First-principles data

compound & symmetry & theory & calculated bandgap energy [eV] & experimental value \\
\hline
strontium sulfate & I41/a, no. 88 & DFT-r2SCAN & 6.82 & - \\
K2MgSiS4 & I-42m, no. 121 & DFT-HSE06 & 4.89 & - \\
Sr8Ag7Cu(AsO4)8 & Cmm2, no. 35 & r2SCANh & 1.86 & - \\
LaB3O6 & C2/c & DFT-HSE06 & 7.34 & - \\
yttrium hydride oxide & P21/c, no. 14 & PBE0 & 5.46 & YHO (fcc): optical gap = 3.6 eV (film, direct allowed transitions, approximate value) \\
Ti3O4 & Pmmm & r2SCAN+U & 0.17 & - \\
Pd3Bi2S2 & I213, no. 199 & DFT-r2SCAN & 0.00 & - \\
Hf2Fe3Si & P63/mmc, no. 194 & DFT-r2SCAN & 0.00 & - \\